[r²SCAN] V4C2AsCl (P-6m2, hexagonal): formation energy = -0.64 eV per atom